the aqueous cleavage of the Si-N bond of SiF3-NHSiH3 (a cluster model of silicon nitride) by water (helped by NH4⁺) (3 further explicit waters, etchant at 1 mol/L, associative path) was studied in ωB97M-V/C-PCM//B3LYP-D4 (remark: this method missed its lab check), where its G_rel of the reactant complex (RC) at 25 °C, with the infinitely separated reactants set to zero equals 33.4 kJ/mol, its Gibbs free energy of the first transition state (Si-O bond formation) relative to the separated reactants at 25 °C equals 37.9 kJ/mol, its G_rel of the 1st intermediate (adduct, T = 25 °C, referenced to separated reactants) equals 29.8 kJ/mol, its G_rel of intermediate 2 (adduct, 25 °C, reference: reactants at infinite separation) equals 45.3 kJ/mol, its G(INT3, adduct) − G(separated reactants) at 25 °C equals -4.5 kJ/mol and its Gibbs energy ΔG of the post-reactive complex relative to the reactants at infinite separation (25 °C) equals -36.7 kJ/mol.
the attack of water that breaks the Ge–Ge bond of the SiGe cluster model GeH(SiH3)2-GeH3 in the aqueous phase (3 further explicit waters, in pure water, direct path with no adduct) was studied in r2SCAN-D4/SMD//B3LYP-D4 (remark: this method missed its lab check), where its G_rel of the reactant complex (RC) at 25 °C, with the infinitely separated reactants set to zero equals 20.0 kJ/mol, its free energy of activation for step 1 (Ge-Ge bond rupture with Ge-O bond formation) relative to the separate reactants at 25 °C equals 181.8 kJ/mol, its relative Gibbs energy ΔG of the intermediate (bond cleaved, incoming group bound to the central atom, 25 °C, separated reactants as zero) equals 170.5 kJ/mol and its Gibbs energy ΔG of the post-reactive complex relative to the reactants at infinite separation (25 °C) equals 51.1 kJ/mol.
the rupture of the Si–N linkage of Si(OH)2F–NHSiH3 (a molecular model of silicon nitride) by HF and H3O⁺ acting together in water (3 further explicit waters, etchant at 1 mol/L, its parts already together, associative path) was studied in PBE0-D3(BJ)/SMD//B3LYP-D4 (remark: this method missed its lab check), where its G_rel of the reactant complex (RC) at 25 °C, with the infinitely separated reactants set to zero equals 25.7 kJ/mol, its relative Gibbs energy of TS1 (Si-F bond forming and H transfer, 25 °C, separated reactants taken as zero) equals 41.4 kJ/mol, its Gibbs free energy of the intermediate (adduct) relative to the separated reactants at 25 °C equals -22.4 kJ/mol, its Gibbs free energy of TS2 (Si–N bond cleavage) relative to the separated reactants at 25 °C equals 0.2 kJ/mol and its Gibbs energy ΔG of the post-reactive complex relative to the reactants at infinite separation (25 °C) equals -62.8 kJ/mol.
hydrolytic cleavage of the silicon–germanium bond of the SiGe model compound SiHF2-GeH3 by H2O in an aqueous medium (3 further explicit waters, in pure water, associative path) was studied in ωB97M-V/C-PCM//B3LYP-D4 (remark: this method missed its lab check), where its G_rel of the reactant complex (RC) at 25 °C, with the infinitely separated reactants set to zero equals 20.9 kJ/mol, its first transition-state Gibbs energy referenced to infinitely separated reactants (silicon–oxygen bond formation and 2 hydrogen transfers, 25 °C) equals 58.5 kJ/mol, its Gibbs free energy of the intermediate (adduct) relative to the separated reactants at 25 °C equals 37.0 kJ/mol, its G(TS2) − ΣG(isolated reactants) for Si–Ge bond breaking with 2 H transfers at 25 °C equals 71.3 kJ/mol and its Gibbs energy ΔG of the post-reactive complex relative to the reactants at infinite separation (25 °C) equals -87.3 kJ/mol.
Within ωB97M-V/SMD//B3LYP-D4, the aqueous cleavage of the Si-Ge bond of Si(OH)3-GeH3 (a cluster model of SiGe) by HF (3 further explicit waters, etchant at 1 mol/L, associative path) (remark: this method missed its lab check) is found to have a G_rel of the reactant complex (RC) at 25 °C, with the infinitely separated reactants set to zero of 21.0 kJ/mol, a first transition-state Gibbs energy referenced to infinitely separated reactants (silicon–fluorine bond formation and 2 hydrogen transfers, 25 °C) of 53.2 kJ/mol, a G_rel of the 1st intermediate (adduct, T = 25 °C, referenced to separated reactants) of 38.4 kJ/mol, a Gibbs free energy of TS2 (Si–Ge bond cleavage) relative to the separated reactants at 25 °C of 53.5 kJ/mol, a second-intermediate free energy referenced to the free reactants (bond broken, entering group bonded to the centre, 25 °C) of 31.5 kJ/mol and a Gibbs energy ΔG of the post-reactive complex relative to the reactants at infinite separation (25 °C) of -95.7 kJ/mol.
Within r2SCAN-D4/SMD//B3LYP-D4, the aqueous cleavage of the Ti-N bond of Ti(OH)3-NH2 (a cluster model of the oxidised surface of a nitride of Ti) by HO2⁻ (keeping its O-O bond) (3 further explicit waters, etchant at 1 mol/L, a path on which the metal first binds the new group) (remark: this method missed its lab check; includes the metal's uptake of water; the metal may hold too few waters) is found to have a G_rel of the reactant complex (RC) at 25 °C, with the infinitely separated reactants set to zero of -44.1 kJ/mol, a Gibbs free energy of the first transition state (Ti-O bond formation) relative to the separated reactants at 25 °C of -8.5 kJ/mol, a Gibbs free energy of the intermediate (bond intact, new non-water ligand on the metal) relative to the separated reactants at 25 °C of -52.4 kJ/mol, a Gibbs free energy of TS2 (Ti–N bond cleavage) relative to the separated reactants at 25 °C of -36.8 kJ/mol and a Gibbs energy ΔG of the post-reactive complex relative to the reactants at infinite separation (25 °C) of -84.0 kJ/mol.
Within LC-ωPBE-D3(BJ)/SMD//B3LYP-D4, Si-Si scission by H2F3⁻(aq) (Si model cluster: Si(SiH3)2(OH)-SiH3) (3 further explicit waters, etchant at 1 mol/L, associative path) (remark: this method missed its lab check) is found to have a G_rel of the reactant complex (RC) at 25 °C, with the infinitely separated reactants set to zero of 20.1 kJ/mol, a first transition-state Gibbs energy referenced to infinitely separated reactants (silicon–fluorine bond formation and 2 hydrogen transfers, 25 °C) of 64.4 kJ/mol, a G_rel of the 1st intermediate (adduct, T = 25 °C, referenced to separated reactants) of 47.9 kJ/mol, a Gibbs energy ΔG of the second TS (silicon–silicon bond cleavage and hydrogen transfer) relative to the separate reactants at 25 °C of 99.0 kJ/mol, a second-intermediate free energy referenced to the free reactants (bond broken, entering group bonded to the centre, 25 °C) of 89.5 kJ/mol and a Gibbs energy ΔG of the post-reactive complex relative to the reactants at infinite separation (25 °C) of -59.9 kJ/mol.
the Si–Si bond-breaking reaction between OH⁻ and SiH(GeH3)(SiH3)-SiH3, a cluster model for SiGe, in water (3 further explicit waters, etchant at 1 mol/L, associative path) was studied in PBE0-D3(BJ)/SMD//B3LYP-D4 (remark: this method missed its lab check), where its G_rel of the reactant complex (RC) at 25 °C, with the infinitely separated reactants set to zero equals 34.0 kJ/mol, its Gibbs free energy of the first transition state (Si-O bond formation) relative to the separated reactants at 25 °C equals 55.7 kJ/mol, its G_rel of the 1st intermediate (adduct, T = 25 °C, referenced to separated reactants) equals 30.1 kJ/mol, its ΔG(TS2, Si–Si cleavage) vs. separated reactants at 25 °C equals 67.1 kJ/mol, its second-intermediate free energy referenced to the free reactants (bond broken, entering group bonded to the centre, 25 °C) equals 53.2 kJ/mol and its Gibbs energy ΔG of the post-reactive complex relative to the reactants at infinite separation (25 °C) equals -35.7 kJ/mol.
Within r2SCAN-D4/SMD//B3LYP-D4, Si-H bond cleavage in SiH(SiH3)2-H (Si cluster model) by aqueous F⁻ (2 further explicit waters, etchant at 1 mol/L, associative path) (remark: this method missed its lab check) is found to have a G_rel of the reactant complex (RC) at 25 °C, with the infinitely separated reactants set to zero of 26.7 kJ/mol, a Gibbs free energy of the first transition state (Si-F bond formation) relative to the separated reactants at 25 °C of 49.8 kJ/mol, a Gibbs free energy of the intermediate (adduct) relative to the separated reactants at 25 °C of 40.4 kJ/mol, a ΔG‡ of TS2 (Si–H scission with H transfer, 25 °C) measured from the separated reactants of 97.3 kJ/mol and a Gibbs energy ΔG of the post-reactive complex relative to the reactants at infinite separation (25 °C) of -15.0 kJ/mol.
aqueous-phase OH⁻-induced Zn–O cleavage of Zn(OH)(H2O)2–OIn(OH)2(H2O) (a cluster representing an oxide of In, Ga, Zn or Sn, such as IGZO or ITO) (3 further explicit waters, etchant at 1 mol/L, hydrolysis) was studied in ωB97M-V/SMD//B3LYP-D4 (remark: this method missed its lab check; includes the metal's uptake of water; the metal may hold too few waters; forms with a further bridge, which can be much lower, were left out), where its G_rel of the reactant complex (RC) at 25 °C, with the infinitely separated reactants set to zero equals -39.8 kJ/mol, its ΔG‡ (Zn–O cleavage, 25 °C, vs. separated reactants) equals 8.0 kJ/mol and its Gibbs energy ΔG of the post-reactive complex relative to the reactants at infinite separation (25 °C) equals -16.8 kJ/mol.
Within r2SCAN-D4/SMD//B3LYP-D4, the aqueous cleavage of the Al-N bond of Al(OH)2(H2O)-NHAl(OH)2(H2O) (a cluster model of AlN) by HCl (3 further explicit waters, etchant at 1 mol/L, its parts already together, a path on which the metal first binds the new group) (remark: this method missed its lab check; includes the metal's uptake of water; the metal may hold too few waters; forms with a further bridge, which can be much lower, were left out) is found to have a G_rel of the reactant complex (RC) at 25 °C, with the infinitely separated reactants set to zero of -37.4 kJ/mol, a Gibbs free energy of the first transition state (Al-Cl bond formation) relative to the separated reactants at 25 °C of -12.3 kJ/mol, a Gibbs free energy of the intermediate (bond intact, new non-water ligand on the metal) relative to the separated reactants at 25 °C of -17.5 kJ/mol, a Gibbs free energy of TS2 (Al–N bond cleavage) relative to the separated reactants at 25 °C of 18.2 kJ/mol and a Gibbs energy ΔG of the post-reactive complex relative to the reactants at infinite separation (25 °C) of -63.6 kJ/mol.
the aqueous oxidation of the Si-Si bond of Si(SiH3)(CH3)(OH)-SiH3 (a cluster model of silicon with carbon) by HO2⁻ (3 further explicit waters, etchant at 1 mol/L, multistep oxidation) was studied in PBE0-D3(BJ)/SMD//B3LYP-D4 (remark: this method missed its lab check), where its G_rel of the reactant complex (RC) at 25 °C, with the infinitely separated reactants set to zero equals -12.8 kJ/mol, its Gibbs free energy of the first transition state (Si-O bond formation) relative to the separated reactants at 25 °C equals 35.4 kJ/mol, its Gibbs free energy of the intermediate (adduct) relative to the separated reactants at 25 °C equals 23.2 kJ/mol, its second transition-state free energy at 25 °C for silicon–oxygen bond formation with hydrogen transfer and cleavage of the Si–Si and O–O bonds, referenced to infinitely separated reactants equals 22.7 kJ/mol and its Gibbs energy ΔG of the post-reactive complex relative to the reactants at infinite separation (25 °C) equals -517.9 kJ/mol.